DFT results

1. reduced-density amorphous InGaZnO$_4$ (ρ = 4.75 g cm⁻³), defect-free: HSE06 on r²SCAN geometries (remark: such values missed their lab check, which had only other elements; a learned potential made the glass) site- and sample-averaged magnitude of the quadrupolar coupling C_Q for ¹¹⁵In (8 quenched samples) 236 MHz, mean absolute ¹¹⁵In quadrupolar coupling constant C_Q (minimum of 8 quenched samples) 199 MHz, mean absolute C_Q(¹¹⁵In), max. of 8 quenched samples 281 MHz, scatter (1σ) of the mean size of the quadrupole coupling C_Q of ¹¹⁵In (over 8 quenched samples) 24 MHz